At the RPBE level, interstitial O at the (103)[010] symmetric tilt grain boundary in C11b MoSi2 (one solute atom per 0.99 nm²) (remark: not checked against measurements) shows a ground-state-site segregation energy from an interstitial site in bulk MoSi$_{2}$ (negative if energetically favourable) of -1.17 eV.